rutile TiO2 with 1 Ti replaced by La and 1 O by Cl in a supercell of 8 formula units, minimum-energy arrangement among those tried, cell and ions relaxed to zero stress, Imm2, a ≤ b along the undistorted rutile axes by LDA (remark: not checked against measurements; the cell is polar, so this may be a frozen ferroelectric's response; undoped rutile TiO2 comes out much too soft; includes local shifts around the defects) -> polarization P from ionic displacements and formal charges 17.7 μC/cm2
clean Mo(110), reaction MoOCl4 → MoOCl3* + Cl* at a full inhibitor layer of bis(dimethylamino)dimethylsilane (bound by SiMe2(NMe2)2 → SiC6H17N2* + ½ H2; 2.0 per nm²), less one molecule per cell,, 1.54 nm² periodic slab model by r2SCAN+rVV10 -> Bader atomic charge of the Cl atom taking part in the reaction, at the transition state -0.65 e
NH* + O* → OH* + N* step on the Si-terminated (112) facet of tetragonal WSi2 by r2SCAN+rVV10//rev-vdW-DF2 (remark: the same calculation in rev-vdW-DF2 missed its lab check; the surface itself rearranges) -> activation barrier with respect to the separately adsorbed reactants 0.84 eV
amorphous In-Ga-Zn oxide (In:Ga:Zn = 1:3:2), O atom (bonded to 1 Ga and 3 Zn; to 1 Ga and 2 Zn without the defect; 3.96 Å from the defect) at an O vacancy holding two H (charge +2; as one H on metal and a hydroxyl; the missing O was bonded to 1 Ga and 3 Zn; nearest metals Ga at 1.7 Å, Zn at 2.1 Å, Zn at 2.2 Å, Zn at 2.7 Å and Ga at 3.0 Å) by HSE06 on r2SCAN geometries (remark: such values missed their lab check; a learned potential made the glass; includes a lasting rearrangement of the glass; the sign means little, as η is near 1) -> ¹⁷O quadrupole coupling C_Q (eQV_zz/h) -2.87 MHz
fluorite-type CoSi2 (space group Fm-3m), point defect Li_Co by r2SCAN (remark: not checked against measurements) -> relaxation volume 4.0 Å^3, strain derivative of the formation energy under tensile biaxial strain in the (001) plane -39 meV/%, strain derivative of the defect formation energy under uniaxial tension along [100] -12 meV/%
diamond cubic Si (space group Fd-3m), N on Si's site next to interstitial H, charge 0, C3v symmetry, atom: the defect's H, with 1 Si as neighbours by r2SCAN -> highest single-atom vibrational wavenumber with all other atoms frozen 2229 cm⁻¹, Einstein-oscillator wavenumber ν̃_E for one atom vibrating along its second-stiffest axis in an otherwise rigid lattice 572 cm⁻¹, single-atom vibrational frequency in the softest direction with all other atoms frozen 571 cm⁻¹
monoclinic HfO2 (space group P2_1/c), point defect Mn_Hf, charge 0, spin 3/2, about C1 symmetry, nucleus: O with 1 Mn at 2.03 Å and 3 Hf at 2.16 to 2.27 Å, 2.03 Å from the atom with the most spin by HSE06 -> spin-up minus spin-down p occupation in the atom's PAW sphere -0.029 electrons
gas-phase ligand-exchange reaction RhCl3 + AlH3 → RhHCl2 + AlH2Cl by ωB97X-D3(BJ) -> second reactant's reacting Al–H bond length 1.59 Å, Mayer bond order of the reacting Al-H bond in the second reactant 0.95, q(Al) (Hirshfeld, second reactant) 0.49 e